Simulation summary

According to WC, V2Sc2GeSi (P4mm) has a density of states within about 0.2 eV of the Fermi level of 0.936 states/eV per atom, a spin polarisation near the Fermi level of 4.46 % and a largest spin moment on one atom of 0.187 μB.
At the DFT-r2SCAN level, Ru3Ir2Co (P-3m1) (-0.75% uniaxial strain along [0001]) shows a density of states within about 0.2 eV of the Fermi level of 0.976 states/eV per atom, a spin polarisation near the Fermi level of -6.98 % and a largest spin moment on one atom of 1.879 μB.